Sr2Zn4AlSi3 in P-4m2 by r2SCAN → calculated band-gap energy 0.00 eV
Fe5Ti3O12 in P1 by HSE06 → calculated band-gap energy 1.54 eV
Yb4As2O in I4/mmm by HSE06 → calculated band-gap energy 0.41 eV
Y(SeO3)2 in P21/c by HSE06 → calculated band-gap energy 1.40 eV
CsGeNbS5 in P-1 by HSE06 → calculated band-gap energy 1.64 eV
Ag3RhBr2F6 in C2/m by r2SCAN → calculated band-gap energy 0.00 eV
Na2OsBr6 in P21/c by HSE06 → calculated band-gap energy 1.52 eV
VO(S2O7)(SO4) in P-1 by HSE06 → calculated band-gap energy 0.82 eV
HfNbMoAl in F-43m by r2SCAN → calculated band-gap energy 0.00 eV
C16H12Cl4N2 in P21/c by r2SCAN+rVV10 → calculated band-gap energy 2.33 eV
Zn3MnFe8O16 in P-4m2 by HSE06 → calculated band-gap energy 2.36 eV
GaTiSnCl6 in C2 by HSE06 → calculated band-gap energy 2.42 eV
C8H13NO3S in P21 by HSE06 → calculated band-gap energy 6.53 eV
PdVO4 in I41md by HSE06 → calculated band-gap energy 1.56 eV
Cs2S2 in Immm by HSE06 → calculated band-gap energy 2.70 eV
Mg2Pd4Pt3 in C2/m by r2SCAN → calculated band-gap energy 0.00 eV
Tl2LaBiSe4 in P2/m by HSE06 → calculated band-gap energy 0.97 eV
Zn2FeSbO6 in R3 by HSE06 → calculated band-gap energy 3.63 eV
Y6MoO12 in R-3 by HSE06 → calculated band-gap energy 3.65 eV
Au3Bi2Sb in Cmcm by HSE06 → calculated band-gap energy 0.00 eV
Cs4CaCl6 in R-3c by HSE06 → calculated band-gap energy 6.36 eV
Cs2AgLaBr6 in Fm-3m by HSE06 → calculated band-gap energy 4.66 eV
LiBaYTe3 in Cmcm by HSE06 → calculated band-gap energy 1.56 eV
lanthanum sulfide chloride in P21/c by HSE06 → calculated band-gap energy 3.93 eV